Simulation summary

We ran r²SCAN+U on Cs2LiPuI5 (cesium lithium plutonium iodide) (space group Cmc21) and found that its energy of formation is -1.6 eV per atom. We ran r²SCAN+rVV10 on Sr4SnBiO (strontium tin bismuth oxide) (space group Cmcm) and found that its energy of formation is -1.5 eV per atom.